DFT results

* Ga3TeS3 (#217): DFT-r2SCAN formation enthalpy -0.48 eV/atom